Computed values

α-cristobalite SiO<sub>2</sub>(101) surface with 4.9 single silanol groups per nm², band of the antisymmetric deformation of CH3 bonded to N (8 modes per cell) at the reacting site after the step O-SiMe3* + SiH(NMe2)3 → O-SiH(NMe2)2* + SiMe3(NMe2) (earlier: SiMe3(NMe2) binds at O-H and loses NMe2 as HNMe2), cell area 1.6 nm²
functional: GGA-PBEsol
remark: not checked against measurements; the product may have lower forms; rough, from few k-points
sum of the two in-plane components of the infrared intensity per cell: 100 km/mol